1. bare Mo(110), C atom (bonded to 2 H, C and Ga) of intact adsorbed GaEt3, coverage 0.89 per nm²: PBEsol ΔSCF on r2SCAN+rVV10 geometries (remark: not checked against measurements; at best metastable, as a reacted form is lower) core-level C 1s binding-energy shift (relative to C bonded to 2 H, C and Ga in gaseous GaEt3, after adding the adsorbate-free surface's work function) -1.03 eV
2. bare W(110) slab, C atom (in CH3; bonded to 3 H, and to 3 W of the surface; one of 2 alike) of reacted GaMe3 (split into CH3Ga (on W) and 2 × CH3 (on W)), at a coverage of 0.88/nm²: PBEsol ΔSCF on r2SCAN+rVV10 geometries (remark: not checked against measurements; other products may be lower) work-function-corrected C 1s BE shift (adsorbate-free surface Φ added) relative to C coordinated to 3 H and one Ga in trimethylgallium (TMG) vapor -0.27 eV
3. bare, unpassivated (110) RuAl, C atom (bonded to H and 2 C, and to Ru of the surface; one of 2 alike) of intact adsorbed pyrrole, at a coverage of 1.00/nm²: PBEsol ΔSCF on r2SCAN+rVV10 geometries (remark: not checked against measurements) core-level C 1s binding-energy shift (relative to C bonded to H and 2 C in gaseous pyrrole, after adding the adsorbate-free surface's work function) -0.93 eV
4. m-hafnia, C_O-H_i pair, charge +3, on the O site with 3 Hf at 2.04 to 2.14 Å, atom: C with 1 H at 1.08 Å, 2 O at 1.44 to 1.46 Å and 3 Hf at 2.35 to 2.71 Å, part of the defect: PBEsol ΔSCF on r2SCAN geometries (remark: such values missed their lab check) C 1s XPS chemical shift vs. interstitial C (q = +4) -4.25 eV
5. α-cristobalite SiO2(101) with 4.9 single silanols per nm², C atom (in C2H7HfO3Zn; bonded to 3 H and C) of the adsorbed product of the step Hf-O-H* + ZnEt2 → Hf-O-ZnEt* + C2H6 (earlier: HfCl4 binds at O-H and loses Cl as HCl, then H2O replaces the grafted group's Cl with OH, releasing HCl (three times)), coverage 0.61 per nm²: HSE06 ΔSCF on r2SCAN+rVV10 geometries (remark: not checked against measurements; the product may have lower forms) core-level C 1s binding-energy shift (relative to C bonded to 3 H and C in gaseous ZnEt2) -0.30 eV
6. hydroxylated hexagonal La2O3(0001), with 10.0 OH per nm², C atom (in C2H5S; bonded to 3 H and C) of the adsorbed product of the step OH* + EtSH → SEt* + H2O, coverage 0.83 per nm²: PBEsol ΔSCF on r2SCAN+rVV10 geometries (remark: not checked against measurements; one of several forms of this termination; the surface is metastable, as it has a lower form; the product may have lower forms; a little less sure, as it converged slowly) C 1s BE shift referenced to C with 3 H and one C as bonded neighbours in ethanethiol vapour -1.70 eV
7. Si(100)-(2×1), with one H on each dimer atom, C atom (in CH3; bonded to 3 H, and to Si of the surface; one of 2 alike) of reacted InMe3 (split into CH3In (on Si) and 2 × CH3 (on Si)), coverage 0.85 per nm²: PBEsol ΔSCF on r2SCAN+rVV10 geometries (remark: not checked against measurements; other products may be lower) C 1s core-level shift relative to C bonded to 3 H and In in gas-phase InMe3 -0.56 eV
8. Ru(0001), with a quarter layer of O in hcp hollows (2×2), C atom (bonded to O and S, and to 3 Ru of the surface) of intact adsorbed COS, coverage 0.99 per nm²: RPBE ΔSCF on r2SCAN+rVV10 geometries (remark: not checked against measurements; partly dissociated, with a bond stretched by over 18%; at best metastable, as a reacted form is lower) ΔBE(C 1s) vs. C bonded to O and S in COS(g), bare-surface work function added -4.50 eV
9. bare, unpassivated (110) NiAl, C atom (bonded to 2 H, C and Al; one of 2 alike) of intact adsorbed AlEt3, at a coverage of 1.08/nm²: PBEsol ΔSCF on r2SCAN+rVV10 geometries (remark: not checked against measurements) core-level C 1s binding-energy shift (relative to C bonded to 2 H, C and Al in gaseous AlEt3, after adding the adsorbate-free surface's work function) -1.61 eV
10. am-Al2O3 with a surface OH concentration of 7.2 per nm², C atom (bonded to H, 2 C and Mg; one of 2 alike) of intact adsorbed MgCp2, at a coverage of 0.90/nm²: PBEsol ΔSCF on r2SCAN+rVV10 geometries (remark: not checked against measurements; one small patch, and a learned potential made the glass; the surface is metastable, as it has a lower form; partly dissociated, with a bond stretched by over 18%; a bond of the surface opens) ΔEB(C 1s) relative to C bound to H, 2 C and Mg in the free Mg(C5H5)2 molecule -2.06 eV
11. bare TiN(100), C atom (bonded to O and Co, and to Ti of the surface) of intact adsorbed CoCp(CO)2, coverage 0.86 per nm²: r2SCAN ΔSCF on r2SCAN+rVV10 geometries (remark: not checked against measurements; partly dissociated, with a bond stretched by over 18%) C 1s CLS (ref. C bonded to O and Co in gaseous Co(C5H5)(CO)2, work function of the adsorbate-free surface added) -4.17 eV, initial-state part of the C 1s shift (relative to C bonded to O and Co in gaseous CoCp(CO)2, after adding the adsorbate-free surface's work function) -1.29 eV, final-state (screening) part of the C 1s shift (relative to C bonded to O and Co in gaseous CoCp(CO)2, after adding the adsorbate-free surface's work function) -2.88 eV
12. 4H-SiC in P63mc, C on Si's site next to O on C's site, 4H polytype, charge +2, on the Si site with 4 C at 1.88 to 1.89 Å and the C site with 4 Si at 1.88 to 1.90 Å, atom: C with 3 C at 1.52 to 1.53 Å, part of the defect: PBEsol ΔSCF on r2SCAN geometries (remark: such values missed their lab check; less sure, as charge may have moved towards the hole) ΔEB(C 1s) relative to the perfect-crystal C site average 3.67 eV
13. bare, unpassivated (10-10) GaN, C atom (in C2H5S; bonded to 2 H, C and S) of reacted EtSH (split into C2H5S (on Ga) and H (on N)), at a coverage of 1.01/nm²: HSE06 ΔSCF on r2SCAN+rVV10 geometries (remark: not checked against measurements; other products may be lower) core-level C 1s binding-energy shift (relative to C bonded to 2 H, C and S in gaseous EtSH) -1.79 eV
14. am-InGaZnO4 with a surface OH concentration of 6.9 per nm², C atom (bonded to 3 H and Al; C-Al 1.95 Å) of intact adsorbed AlMe2Cl, at a coverage of 0.86/nm²: HSE06 ΔSCF on r2SCAN+rVV10 geometries (remark: not checked against measurements; one small patch, and a learned potential made the glass; the surface is metastable, as it has a lower form; a bond of the surface opens) C 1s XPS chemical shift vs. gas-phase Al(CH3)2Cl (its C bonded to 3 H and Al) -1.70 eV
15. bare Ir(111) slab, C atom (in C9H15Pt; bonded to 3 H and Pt; C-Pt 2.05 Å) of the adsorbed product of the step Pt(MeCp)Me3 → C9H15Pt* + H* (Pt(MeCp)Me3 dissociates at a C-H bond of the ring's methyl), at a coverage of 0.98/nm²: PBEsol ΔSCF on r2SCAN+rVV10 geometries (remark: not checked against measurements; the product may have lower forms; a charge-transfer final state, so the main line may lie higher) C 1s binding energy shift relative to C bonded to 3 H and Pt in gas-phase MeCpPtMe3, with the work function of the adsorbate-free surface added 0.34 eV
16. Si-terminated bare CoSi2(111) surface (outermost trilayer Si-Co-Si), C atom (bonded to O and S, and to Co of the surface) of intact adsorbed COS, at a coverage of 0.91/nm²: PBEsol ΔSCF on r2SCAN+rVV10 geometries (remark: not checked against measurements; at best metastable, as a reacted form is lower) ΔBE(C 1s) vs. C bonded to O and S in COS(g), bare-surface work function added -4.37 eV
17. β-Si3N4(0001) with 6.0 F and 6.0 NH per nm², C atom (in C4H10AlO; bonded to 3 H and C; one of 2 alike) of reacted AlMe2(OiPr) (split into C4H10AlFO (with F from the slab, on F) and CH3 (on Si)), at a coverage of 0.67/nm²: PBEsol ΔSCF on r2SCAN+rVV10 geometries (remark: not checked against measurements; other products may be lower) C 1s CLS (zero at C attached to 3 H and C in gas-phase Me2AlOiPr) -0.86 eV
18. c-boron nitride, C_N-V_N pair, charge +2, atom: C with 4 B at 1.48 to 1.64 Å, part of the defect: PBEsol ΔSCF on r2SCAN geometries (remark: such values missed their lab check) C 1s XPS chemical shift vs. C on the N site (q = -1) 2.48 eV
19. atomistic model 2 of SiO2 on the basal planes of 4H-SiC, C atom (bonded to 3 Si at 1.99 to 2.00 Å; 0.0 Å from the defect's centre; 0.4 Å into the amorphous SiO2 from the interface at the Si face (0001) of 4H-SiC) at a C dangling bond (backed by three Si, a C adatom over a second-layer C) (charge 0; spin moment 1 μB; 0.4 Å into the amorphous SiO2 from the interface at the Si face (0001) of 4H-SiC) in a stack: HSE06 ΔSCF (remark: atoms' shifts narrowly missed their lab check; one small model of the interface; the mean of any spin-split line) C 1s core-level shift (CLS) referenced to the same atom in the defect-free cell 0.14 eV
20. (100)-oriented Si0.5Ge0.5 with a bare surface (tilted dimers, p(2×2) superstructure), C atom (in C4H12NSi; bonded to 3 H and Si; one of 2 alike) of reacted SiMe2(NMe2)2 (split into C4H12NSi (on Ge and Si) and C2H6N (on Si)), at a coverage of 0.82/nm²: PBEsol ΔSCF on r2SCAN+rVV10 geometries (remark: not checked against measurements; one random arrangement of the alloy; other products may be lower) ΔEb(C 1s) vs. C bound to 3 H and one Si in gaseous (CH3)2Si[N(CH3)2]2 0.05 eV